amorphous SiO2 with 4.1 OH per nm², reaction [C4H7O2]* + HfCl4 → Cl* + [C4H7O2]HfCl3 at a full inhibitor layer of butanoic acid (bound by nPrCOOH + OH* → C4H7O2* + H2O; 3.4 per nm²), 1.45 nm² cell, gas at 10 Pa
functional: transition-state theory on HSE06-D3(BJ)//r2SCAN+rVV10
remark: not checked against measurements; an unconfirmed saddle; one patch of a glass that a learned potential made; the separated products may be too high; the slab has a lower form; with estimated vibrations
base-10 logarithm of the per-site net rate in s⁻¹ at 150 °C, assuming no competing reactions: -6.0
base-10 logarithm of the per-site net rate in s⁻¹ at 250 °C, assuming no competing reactions: -2.4
base-10 logarithm of the per-site net rate in s⁻¹ at 350 °C, assuming no competing reactions: -0.5

tetragonal (P42/nmc) Hf0.5Zr0.5O2:Y with Y at a cation-site fraction of 6.25% and compensating V_O at an O-site fraction of 1.56%, stress-free, one quasi-random Hf15Zr15Y2O63 cell
functional: r2SCAN meta-GGA
remark: not checked against measurements
tr(ε∞)/3: 4.85

orthorhombic HfO2 (hafnium oxide) (Pca2_1), Si_Hf, charge -1, spin 1/2, about C1 symmetry, nucleus: O with 1 Si at 1.68 Å and 2 Hf at 2.17 to 2.22 Å, 1.68 Å from the atom with the most spin
functional: r2SCAN on HSE06 geometries
remark: the electron may be partly the host's own
net spin within the atom's Voronoi cell: 0.064 electrons

reaction Ni(CH3N(CH3)CH2CHN(CH3)CH3)Cl2* → NiCl2* + CH3N(CH3)CH2CHN(CH3)CH3* on Ni-terminated δ-Ni2Si(100) (axes b < a < c)
functional: optB88-vdW//rev-vdW-DF2
remark: the same calculation in rev-vdW-DF2 missed its lab check; the barrier may be far too high, as the path may not begin at the reactant's lowest pose
intrinsic activation energy of the surface step, from the adsorbed reactant: 0.47 eV

gaseous WF5(SH), name: pentafluoro(sulfanyl)tungsten
functional: ωB97X-D3(BJ)
Hirshfeld charge q(W): 0.88 e
lowest net atomic charge on F from Hirshfeld population analysis: -0.19 e
most positive Hirshfeld charge on a single F atom: -0.15 e
SH group Hirshfeld charge: -0.02 e

cyclic C(CH2)CHCHCHCH adsorbed on the Rh(111) surface
functional: detailed balance with unit sticking on r2SCAN+rVV10//rev-vdW-DF2
remark: the same calculation in rev-vdW-DF2 missed its lab check on binding energies; the slab's lower magnetic state isn't used
log10 of the thermal desorption rate constant k_des in s⁻¹ at 200 °C: -25.7
log10 of the thermal desorption rate constant k_des in s⁻¹ at 300 °C: -18.0
log10 of the thermal desorption rate constant k_des in s⁻¹ at 400 °C: -12.6

Ni(CH3N(CH3)CH2C(CH3)O) adsorbed on Ni/Si-terminated NiSi(111)
functional: r2SCAN+rVV10//rev-vdW-DF2
remark: the same calculation in rev-vdW-DF2 missed its lab check
ΔE_form, energy zero set by solid Ni and CH4, H2O, NH3 and H2 gases: 2.88 eV

Ge(100)-(2×1):H with one H per dimer atom, reaction Ge-H* + BuSH → Ge-SBu* + H2 (BuSH = butanethiol), 1.28 nm² cell
functional: ωB97M-V//r2SCAN+rVV10
remark: not checked against measurements
ΔE, separated reactants → adsorbed products: -0.72 eV
ΔEr for non-interacting reactants going to non-interacting products: -0.66 eV
ΔE_des (gaseous product): 0.06 eV

amorphous Si3N4 with 4.3 NH2 and 4.3 NH per nm², reaction [C2H3O2]* + MoOF4 → F* + [C2H3O2]MoOF3 at a full inhibitor layer of acetic acid (bound by AcOH + NH2* → C2H3O2* + NH3; 4.3 per nm²), less one molecule per cell,, 1.16 nm² cell
functional: r2SCAN+rVV10
remark: not checked against measurements; from a constrained structure, not a true saddle; its edge-sharing tetrahedra may be unusually reactive; one patch of a glass that a learned potential made; the slab has a lower form
transition-state level, with the zero of energy at the separated reactants: 0.51 eV
Ea from the adsorbed state: 1.77 eV

polar orthorhombic (Pca21) Hf0.5Zr0.5O2, (101) film at 0% biaxial strain, one quasi-random Hf16Zr16O64 cell, single domain, axis 1 the long one and 3 along the polarization as counted from fluorite
functional: r2SCAN meta-GGA
remark: not checked against measurements
clamped-film piezoelectric coefficient d33,f along the film normal: -4.11 pm/V

intermediate in the aqueous cleavage of the Si-Br bond of SiH3-Br by water, 3 further explicit waters, in pure water, associative path; at this point: adduct
functional: ωB97M-V/SMD//B3LYP-D4
Wiberg bond index of the Si–Br bond to the leaving group: 0.43
intrinsic atomic orbital (IAO) charge on the Si center: 0.87 e
leaving Br atom charge (IAO): -0.69 e
WBI(Si–O, new bond): 0.44

cubic RuAl (ruthenium aluminide) (Pm-3m), W_Ru at the (110) APB, with a shift of 1/2[1-11], after sliding sideways from the ideal structure
functional: PBEsol on r2SCAN geometries
remark: not checked against measurements; the reference site may not be converged
segregation energy at the site closest to the fault plane (negative = bound): -0.387 eV

gaseous MnI2, name: manganese diiodide
functional: CCSD(T)//ωB97X-D3(BJ)
remark: not checked against measurements
first adiabatic ionization energy: 9.58 eV
adiabatic electron affinity (AEA): 1.52 eV

gas-phase dissociative electron attachment e⁻ + Sn(iPr)(NMe2)2 → Sn(NMe2)2⁻ + iPr
functional: ωB97M-V//ωB97X-D3(BJ)
remark: not checked against measurements
thermochemical threshold Eth(0 K): 0.19 eV

CH3NH2 adsorbed on Sc/Si-terminated ScSi(010) (axes c < a < b)
functional: rev-vdW-DF2
remark: this method missed its lab check on binding energies; the program warned about an electronic state
ΔG of adsorption at 200 °C and a pressure of 10 Pa, harmonic adsorbate model: 0.02 eV
ΔG of adsorption at 300 °C and a pressure of 10 Pa, harmonic adsorbate model: 0.25 eV
ΔG of adsorption at 400 °C and a pressure of 10 Pa, harmonic adsorbate model: 0.48 eV

•Al≡N3 center near the Si3N4 interface with polar Al0.25Ga0.75N surfaces, 0.7 Å into the Al0.25Ga0.75N from interface 1, the metal face, (0001), of Al0.25Ga0.75N against Si3N4
functional: HSE06 hybrid DFT
remark: one site in one model; one charge is only metastable; this method failed its lab check on Si and SiC
trap energy ET − EV for the 0/-1 transition, with respect to the Al0.25Ga0.75N valence band: 4.01 eV
Ec − E(0/-1), Al0.25Ga0.75N: -0.29 eV
defect level (0/-1) above EV of a-Si3N4: 3.27 eV
Ec − E(0/-1), amorphous Si3N4: 1.18 eV

cubic C (carbon) (Fd-3m), B replacing C at the 90° Lomer dislocation, Burgers vector 1/2⟨110⟩, line along ⟨110⟩, glide plane (001), core structure: 5/7 ring, one defect per 10.1 Å of line
functional: HSE06 on r2SCAN geometries
remark: the same calculation in r2SCAN missed its lab check in Si; the crystal between the cell's cores is strongly sheared
defect–dislocation binding energy at EF = EV + 0.03 eV, positive for attraction: 1.63 eV
defect–dislocation binding energy at EF = EV + 4.49 eV, positive for attraction: 1.63 eV

As dangling-bond centre with one As, one Ga and one In neighbour near the interface of Al2O3 and As-terminated In0.5Ga0.5As(001), 1.3 Å into the In0.5Ga0.5As from interface 1, the upper As-terminated (001) face of In0.5Ga0.5As against Al2O3, total charge 0, reaction: As-H + H2O → As-OH + H2
functional: r2SCAN+rVV10
remark: one path at one site in one model; an end point may not be fully relaxed; more than one step, with one saddle converged; not checked against measurements
transition-state energy relative to the isolated neutral passivated site and gas-phase H2O: 0.98 eV

B20 cobalt monosilicide (P2_13), Sc_Co
functional: RPBE
remark: not checked against measurements
minimum principal component of the elastic dipole tensor (positive = expansive): 16.8 eV
median of the three elastic dipole tensor eigenvalues (positive when the crystal tends to expand): 16.8 eV
highest principal component of the elastic dipole tensor, P_max (positive for expansion of the host): 21.6 eV

amorphous oxide with a metal composition of In:Ga:Zn = 1:1:2, In atom (bonded to 5 O at 2.04 to 2.25 Å), defect-free, quenched sample 1
functional: HSE06 on r2SCAN geometries
remark: such values missed their lab check, which had only other elements; a learned potential made the glass; the sign means little, as η is near 1
C_Q (e²qQ/h) of ¹¹⁵In: -187 MHz

cubic Li-Rh-In compound LiRhIn2 (Fm-3m), r2SCAN structure
functional: PBEsol + Boltzmann transport with a constant mean free path
remark: the same calculation in r2SCAN missed its lab check
295 K Hall concentration (unsigned, from the mean Hall coefficient): 8.15 ×10²² cm⁻³
ratio of Hall mobility to mean free path (in nm) at 295 K: 0.810 cm2/V·s

hexagonal TaSi2 (tantalum disilicide) (P6_222), neutral V_Si
functional: PBEsol on r2SCAN geometries
remark: not checked against measurements
formation energy referenced to bulk Si: 2.31 eV

the reaction CH3CHCH2* → CH2CHCH2* + H* on Si-terminated CoSi2(111)
functional: harmonic transition-state theory on rev-vdW-DF2
remark: this method missed its lab check on barriers
log10 k_fwd (s⁻¹) at 200 °C: 7.6
log10 k_fwd (s⁻¹) at 300 °C: 8.7
log10 k_fwd (s⁻¹) at 400 °C: 9.4
log10 of the reverse rate constant in s⁻¹ at 300 °C, per site at unit coverages: 7.4
log10 of the probability of reaction per surface impingement from the gas at 300 °C: -3.7

Ni_2/h-BN monolayer, lowest form found, unreacted with the surface
functional: HSE06+D3(BJ)//r2SCAN+rVV10
remark: the same calculation in r2SCAN+rVV10 missed its lab check; the program warned about an electronic state
energy gain per atom on clustering of isolated adatoms (positive if clustering is favourable): 0.97 eV
E_detach (one atom to an isolated adatom): 1.93 eV
average binding energy per atom of the supported cluster, free-atom reference (positive = bound): 1.20 eV